Computed values

| formula | system | method | remark | reaction energy of ligand uptake [eV] |
|---|---|---|---|---|
| amorphous SiO$_2$ with 1.4 free OH per nm² | reaction Si(acac)* + Hacac(g) → Si(acac)2* + H* (on O) at a top Si atom (originally bonded to 4 O), 1.45 nm² cell | rev-vdW-DF2//r2SCAN+rVV10 | not checked against measurements; a state may be metastable; another Si also takes a fifth neighbour, which the equation doesn't show; crowded by its periodic images; one patch of a glass that a learned potential made; the site is in a strained three-membered ring; the surface is metastable, as it has a lower form | -0.51 |
| MnCl$_2$(10$\bar{1}$4) | reaction Mn* + Cl* + C2H6(g) → Mn(C2H5)* + HCl(g) at a top Mn atom (originally bonded to 5 Cl), 1.58 nm² cell | r2SCAN+rVV10 | not checked against measurements | 2.74 |
| GaN(0001), with three Cl for every four top Ga atoms | reaction Ga(OH)* + Cl* + H2O(g) → Ga(OH)2* + HCl(g) at a top Ga atom (originally bonded to 3 N and 2 Cl), 1.05 nm² cell | RPBE//r2SCAN+rVV10 | not checked against measurements; the polar slab has an unscreened field | 0.17 |
| SrF$_2$(111) | reaction Sr(NMe2)* + F* + Ga(NMe2)3(g) → Sr(NMe2)2* + GaF(NMe2)2(g) at a top Sr atom (originally bonded to 7 F), 1.29 nm² cell | r2SCAN+rVV10 | not checked against measurements | 1.46 |
| HfF$_4$(100) + 1 HfF$_4$ unit | reaction HfI2* + F* + SiI4(g) → HfI3* + SiFI3(g) at the added Hf atom (originally bonded to 6 F), 1.52 nm² cell | RPBE//r2SCAN+rVV10 | not checked against measurements | 0.12 |
| surface-fluorinated α-Al$_2$O$_3$(0001), 10.2 F nm⁻² | reaction Al(CF3COO)* + F* + CF3COOH(g) → Al(CF3COO)2* + HF(g) at a top Al atom (originally bonded to 3 F and 3 O), in a rebuilt form of the surface, 1.37 nm² cell | r2SCAN+rVV10 | not checked against measurements; the surface has many rebuilt forms, and lower ones may exist | -0.26 |
| CrF$_3$(01$\bar{1}$2), fivefold site | reaction Cr(hfac)2* + F* + Hhfac(g) → Cr(hfac)3* + HF(g) at a top Cr atom (originally bonded to 5 F), 1.27 nm² cell | HSE06-D3(BJ)//r2SCAN+rVV10 | not checked against measurements; a state may be metastable; crowded by its periodic images | 1.18 |
| GaF$_3$(01$\bar{1}$2) surface at a six-coordinate site | reaction Ga(NMe2)2* + F* + HNMe2(g) → Ga(NMe2)3* + HF(g) at a top Ga atom (originally bonded to 6 F), 2.01 nm² cell | HSE06-D3(BJ)//r2SCAN+rVV10 | not checked against measurements; a state may be metastable | -0.02 |
| β-ZrF4(100) with one added ZrF4 unit | reaction Zr* + F* + H2(g) → ZrH* + HF(g) at the added Zr atom (originally bonded to 6 F), 1.54 nm² cell | rev-vdW-DF2//r2SCAN+rVV10 | not checked against measurements | 2.14 |
| F-terminated m-HfO$_2$($\bar{1}$11) (18.3 F nm⁻²) | reaction HfBr3* + F* + HBr(g) → HfBr4* + HF(g) at a top Hf atom (originally bonded to 6 F; already out on the surface, 6.3 Å from its lattice site), in a rebuilt form of the surface, 1.31 nm² cell | r2SCAN+rVV10 | not checked against measurements; a state may be metastable; the surface has many rebuilt forms, and lower ones may exist; the surface is metastable, as it has a lower form | 0.55 |
| α-Fe$_2$O$_3$ (01$\bar{1}$2), clean surface | reaction Fe(OCH3)2* + CH3OH(g) → Fe(OCH3)3* + H* (on O) at a top Fe atom (originally bonded to 5 O), 1.35 nm² cell | rev-vdW-DF2//r2SCAN+rVV10 | not checked against measurements | -1.04 |
| CuBr(110) | reaction Cu* + Br* + Hacac(g) → Cu(acac)* + HBr(g) at a top Cu atom (originally bonded to 3 Br), 1.78 nm² cell | HSE06-D3(BJ)//r2SCAN+rVV10 | not checked against measurements; the whole slab distorted, so it may not be the real surface | 1.30 |
| SnF$_4$(001) | reaction SnBr3* + F* + SiBr4(g) → SnBr4* + SiFBr3(g) at a top Sn atom (originally bonded to 6 F), 1.65 nm² cell | HSE06-D3(BJ)//r2SCAN+rVV10 | not checked against measurements; a state may be metastable | -0.58 |
| InF$_3$(01$\bar{1}$2) | reaction In* + CH3CN(g) → In(CH3CN)* at a top In atom (originally bonded to 6 F), 1.17 nm² cell | HSE06-D3(BJ)//r2SCAN+rVV10 | not checked against measurements | -0.83 |
| (100) face of ZnCl$_2$ in the δ phase | reaction ZnI* + Cl* + HI(g) → ZnI2* + HCl(g) at a top Zn atom (originally bonded to 4 Cl), 1.82 nm² cell | rev-vdW-DF2//r2SCAN+rVV10 | not checked against measurements | -0.17 |
| bare bixbyite Y$_2$O$_3$(111) surface | reaction YCl3* + THF(g) → YCl3(THF)* at a top Y atom (originally bonded to 5 O), 1.94 nm² cell | ωB97M-V//r2SCAN+rVV10 | not checked against measurements; a state may be metastable | -0.57 |